First-principles data

When the reaction O-H* + GaCl3 → O-GaCl2* + HCl on amorphous SiO2 with 4.1 OH per nm² (1.45 nm² cell) is calculated with rev-vdW-DF2//r2SCAN+rVV10 (remark: r2SCAN+rVV10 missed its lab check on barriers; one patch of a glass that a learned potential made; the adsorbed and transition states count from slightly different forms of the surface; the reference surface relaxed to a lower form; the slab has a lower form), the ΔE‡ (from the adsorbed state) is 0.79 eV.
When the etch step Cl2(g) → Cl (held as an anion, near the surface but with no covalent bond to it) + Cl (on the site's own Si and its neighbour Ge), with the surface's Si-Ge (the named bond) parted (the first reaction of Cl2 near the Si-Ge dimer bond of (*Ge)(*GeCl)(*Si)SiCl) on Si0.5Ge0.5(100)-(2×1) with one Cl per dimer atom (1.22 nm² cell) is calculated with HSE06-D3(BJ)//r2SCAN+rVV10 with a ωB97M-V cluster correction (remark: r2SCAN+rVV10 missed its lab check on barriers; another bond may react more easily; one random arrangement of the alloy), the ΔE‡ relative to the adsorbed state is 0.93 eV, the transition state energy with respect to the separated reactants is 0.75 eV, the reverse activation energy is 0.54 eV and the effective activation energy Ea,eff (largest uphill climb from any state to a later one) is 0.93 eV.